Nb₂O₅ [Pmmn, orthorhombic] by AM05 => formation energy per atom -2.75 eV atom⁻¹ [measured: Nb2O5 (phase not stated): formation enthalpy = -454 kcal/mol (298 K)]
LuPb₂NbO₆ [P4/mmm, tetragonal] by revTPSS (remark: doubtful: it includes the strain energy of another functional's geometry) => formation energy per atom -2.17 eV atom⁻¹
SrZn2As2 [P-3m1] by r2SCAN+D3(BJ) => formation energy per atom -0.82 eV atom⁻¹
Pb₂NbSnO₆ [Pmm2, orthorhombic] by DFT-PBE (remark: doubtful: it includes the strain energy of another functional's geometry) => formation energy per atom -1.59 eV atom⁻¹
LaInOTe [R3m, rhombohedral] by MACE-MPA-0 (machine-learned potential) => formation energy per atom -1.82 eV atom⁻¹
o-HfO₂ [Pca2₁, orthorhombic] by AM05 (remark: doubtful: it includes the strain energy of another functional's geometry) => formation energy per atom -3.45 eV atom⁻¹ [measured: HfO2 (phase not stated): formation enthalpy = -271.5 kcal/mol (298 K)]
ZrTiWSi₆ [P2, monoclinic] by DFT-PBEsol => formation energy per atom -0.57 eV atom⁻¹
AgGaO2 [P3m1] by DFT (LDA) => formation energy per atom -1.13 eV atom⁻¹